monoclinic CuBi₃O₆ [No. 10], (110) face, 12.6-Å-thick slab / optB86b-vdW (remark: doubtful: it includes the strain energy of another functional's geometry) / surface energy γ: 0.60 J m-2
monoclinic PbTi₃O₇ [No. 11], substitutional vanadium impurity at the titanium site (site 3 of 3), 1-in-12 replacement / r2SCAN meta-GGA / cell parameter a: 6.597 Å / b-axis length: 3.806 Å / c-axis length: 10.76 Å / average distance from the impurity site to the 6 nearest atoms: 1.983 Å / volume change per atom: -0.155 %
monoclinic MnCo₄Ni₈ [No. 12], (100) face, 11.7-Å-thick slab / HSE06 hybrid DFT / D(E) averaged from about 0.2 eV below to about 0.2 eV above EF: 0.224 states/eV per atom / spin polarization near the Fermi level: -0.28 % / largest local magnetic moment (spin contribution): 3.903 μ_B
orthorhombic CrSbS₃ [No. 62], substitutional bromine impurity at the sulfur site (next to 2 Cr and 1 Sb), 1-in-24 replacement / r2SCAN+rVV10 (remark: doubtful: the moment doesn't fit the electron count, so bands are partly filled on this k-mesh) / net spin magnetization integrated over the cell: 24.55 μ_B / largest local magnetic moment (spin contribution): 2.948 μ_B
triclinic Y₃CuO₆ [No. 2] / DFT (PBEsol) / Hill shear modulus: 65.82 GPa / VRH-averaged elastic modulus E: 172.2 GPa / polycrystalline Poisson's ratio ν (Hill average): 0.308 / longitudinal sound velocity vl (polycrystalline): 6.508 km/s / polycrystalline transverse sound velocity: 3.429 km/s
monoclinic Sc₉Hf₆As₂N₁₀ [No. 8], distant dopant pair / r2SCAN+SOC (remark: doubtful: it includes the strain energy of another functional's geometry) / defect–defect interaction energy (negative if attractive): -0.575 eV
hexagonal Y₃Cu₂In₃ [No. 189], (10-10) face, 6.5-Å-thick slab / DFT (PBEsol) (remark: doubtful) / D(E) averaged from about 0.2 eV below to about 0.2 eV above EF: 1.057 states/eV per atom
L10 VIr, substitutional zinc impurity at the iridium site, 1-in-16 replacement / MS-B86bl / D(E) averaged from about 0.4 eV below to about 0.4 eV above EF: 0.911 states/eV per atom